r²SCAN predicts that the point defect Vac$_{Si}$ in zinc-blende carborundum (net spin 2 μB at charge 0 and 3 μB at charge -1, in a metastable form at charge 0) (remark: may be a broken-symmetry spin state; such barriers missed their lab check, and real ones can be far lower) has a classical electron capture barrier at charge 0 from the configuration coordinate diagram of 0.41 eV, a Marcus barrier for electron capture in charge state 0 of 0.42 eV, an E$_{b}$,p (classical, CC diagram, q = -1 before capture) of 0.67 eV and a Marcus activation energy for hole capture by the defect in charge state -1 of 0.61 eV.
DD-r2SCAN gives the point defect Si$_{Zr}$ in monoclinic zirconium(IV) oxide (space group P2$_{1}$/c) (net spin 0 μB at charge 0 and 1 μB at charge -1, in a metastable form at charge -1) (remark: from an extrapolated curve; such barriers missed their lab check, and real ones can be far lower) a classical electron capture barrier at charge 0 from the configuration coordinate diagram of 0.04 eV and a Marcus barrier for electron capture in charge state 0 of 0.06 eV.
r²SCAN gives the point defect Co$_{i}$ in monoclinic hafnium(IV) oxide (net spin 1 μB at charge 0 and 0 μB at charge -1) (remark: such barriers missed their lab check, and real ones can be far lower) a classical electron capture barrier at charge 0 from the configuration coordinate diagram of 0.01 eV and a Marcus barrier for electron capture in charge state 0 of 0.01 eV.
HISS gives Cu on Si's site in α-quartz SiO2 (space group P3221) (net spin 2 μB at charge -1 and 1 μB at charge -2) (remark: from an extrapolated curve; such barriers missed their lab check, and real ones can be far lower) a classical electron capture barrier at charge -1 from the configuration coordinate diagram of 2.20 eV.
HISS gives the point defect Mn$_{Hf}$ in ordered Hf$_{0.5}$Zr$_{0.5}$O$_{2}$ (space group Pc) (net spin 3 μB at charge 0 and 4 μB at charge -1) (remark: from an extrapolated curve; such barriers missed their lab check, and real ones can be far lower) a classical electron capture barrier at charge 0 from the configuration coordinate diagram of 1.34 eV.
DD-r2SCAN predicts that the point defect Vac$_{Ga}$ in beta-gallium sesquioxide (space group C2/m) (on the Ga site with 4 O neighbours at a mean 1.84 Å, net spin 2 μB at charge +1 and 1 μB at charge 0) (remark: the same atoms are lower as another defect; one charge is never the lowest (negative U); the host also self-traps holes; from an extrapolated curve; such barriers missed their lab check, and real ones can be far lower) has an E$_{b}$,p (classical, CC diagram, q = 0 before capture) of 0.27 eV.
HISS predicts that Si$_{Ga}$-Vac$_{N}$ in gallium mononitride (GaN) (net spin 1 μB at charge +1 and 0 μB at charge 0) (remark: the pair isn't bound at some charges; such barriers missed their lab check, and real ones can be far lower) has a classical electron capture barrier at charge +1 from the configuration coordinate diagram of 0.02 eV, a Marcus barrier for electron capture in charge state +1 of 0.02 eV, an E$_{b}$,p (classical, CC diagram, q = 0 before capture) of 1.96 eV and a Marcus activation energy for hole capture by the defect in charge state 0 of 1.45 eV.
HISS gives the point defect Se$_{N}$ in β-trisilicon tetranitride (on the N site with 3 Si neighbours at a mean 1.74 Å, net spin 1 μB at charge -2 and 0 μB at charge -3) (remark: it has rearranged away from the named sites; one charge is never the lowest (negative U); the carrier changes its orbital on the way; one vibration describes it poorly; from an extrapolated curve; such barriers missed their lab check, and real ones can be far lower) a classical electron capture barrier at charge -2 from the configuration coordinate diagram of 0.29 eV.